Simulation summary

Task: estimate the LAK on r2SCAN geometries result for an O atom (bonded to 1 Ga and 2 Zn; 2.85 Å from the defect) at interstitial H (charge -1; as a hydroxyl; nearest metals Zn at 2.4 Å, Zn at 2.4 Å, Ga at 2.7 Å, In at 3.0 Å and Zn at 3.4 Å) in underdense amorphous InGaZnO<sub>4</sub> of density 5.24 g/cm³ (remark: such values missed their lab check; a learned potential made the glass; metals trap two of the electrons, and in HSE06 such forms are almost never as stable as charge +1; includes a lasting rearrangement of the glass).
Answer: quadrupole coupling C_Q of ¹⁷O 4.87 MHz